Crystal	Symmetry	Theory	Remark	Result	experiment
MgNiPtZn	I$\bar{4}$m2, tetragonal	r²SCAN	metallic, and in good metals electrons carry most of the heat	electronic contribution to the thermal conductivity at 300 K (Wiedemann–Franz law) 150 W/(m·K); K/μ 2.71; compressional wave velocity 4.59 km s⁻¹; transverse wave speed c$_T$ 2.28 km s⁻¹; v$_m$ 2.56 km s⁻¹; Debye temperature θ$_D$ 319 K; minimum lattice thermal conductivity κ$_{min}$ 0.89 W/(m·K)	-
PtHg$_2$	P4/mmm, tetragonal	r²SCAN	metallic, and in good metals electrons carry most of the heat	electronic contribution to the thermal conductivity at 300 K (Wiedemann–Franz law) 74 W/(m·K); K/μ 3.46; compressional wave velocity 3.06 km s⁻¹; transverse wave speed c$_T$ 1.40 km s⁻¹; v$_m$ 1.58 km s⁻¹; Debye temperature θ$_D$ 167 K; minimum lattice thermal conductivity κ$_{min}$ 0.41 W/(m·K)	Debye temperature 167 K (tetragonal, from two-phase Hg63Pt37 sample, Mössbauer recoil-free fraction)
Hf$_5$B$_6$	Cmmm, orthorhombic	r²SCAN	metallic, and in good metals electrons carry most of the heat	electronic contribution to the thermal conductivity at 300 K (Wiedemann–Franz law) 37 W/(m·K); K/μ 1.11; compressional wave velocity 6.28 km s⁻¹; transverse wave speed c$_T$ 4.01 km s⁻¹; v$_m$ 4.41 km s⁻¹; Debye temperature θ$_D$ 572 K; minimum lattice thermal conductivity κ$_{min}$ 1.5 W/(m·K)	-
ordered Hf$_{0.25}$Zr$_{0.75}$N	Pm$\bar{3}$m, cubic	r²SCAN	metallic, and in good metals electrons carry most of the heat	electronic contribution to the thermal conductivity at 300 K (Wiedemann–Franz law) 50 W/(m·K); K/μ 1.67; compressional wave velocity 7.40 km s⁻¹; transverse wave speed c$_T$ 4.27 km s⁻¹; v$_m$ 4.74 km s⁻¹; Debye temperature θ$_D$ 618 K; minimum lattice thermal conductivity κ$_{min}$ 1.7 W/(m·K)	-
La$_2$Al$_2$Se	R$\bar{3}$m, rhombohedral	r²SCAN+rVV10	metallic, and in good metals electrons carry most of the heat	electronic thermal conductivity at 300 K from the Wiedemann–Franz law (r2SCAN) 12 W/(m·K); K/μ 1.46; compressional wave velocity 5.02 km s⁻¹; transverse wave speed c$_T$ 3.00 km s⁻¹; v$_m$ 3.32 km s⁻¹; Debye temperature θ$_D$ 331 K; minimum lattice thermal conductivity κ$_{min}$ 0.69 W/(m·K)	-
L10 PdZn	-	r²SCAN	metallic, and in good metals electrons carry most of the heat	electronic contribution to the thermal conductivity at 300 K (Wiedemann–Franz law) 190 W/(m·K); K/μ 2.66; compressional wave velocity 4.87 km s⁻¹; transverse wave speed c$_T$ 2.43 km s⁻¹; v$_m$ 2.73 km s⁻¹; Debye temperature θ$_D$ 338 K; minimum lattice thermal conductivity κ$_{min}$ 0.94 W/(m·K)	-
Ba2Ag2In	Immm	r²SCAN	metallic, and in good metals electrons carry most of the heat	electronic contribution to the thermal conductivity at 300 K (Wiedemann–Franz law) 13 W/(m·K); K/μ 2.41; compressional wave velocity 2.84 km s⁻¹; transverse wave speed c$_T$ 1.47 km s⁻¹; v$_m$ 1.64 km s⁻¹; Debye temperature θ$_D$ 155 K; minimum lattice thermal conductivity κ$_{min}$ 0.32 W/(m·K)	-
TbPtIn	P$\bar{6}$2m, hexagonal	r²SCAN	metallic, and in good metals electrons carry most of the heat	electronic contribution to the thermal conductivity at 300 K (Wiedemann–Franz law) 15 W/(m·K); K/μ 3.19; compressional wave velocity 3.62 km s⁻¹; transverse wave speed c$_T$ 1.70 km s⁻¹; v$_m$ 1.92 km s⁻¹; Debye temperature θ$_D$ 204 K; minimum lattice thermal conductivity κ$_{min}$ 0.50 W/(m·K)	-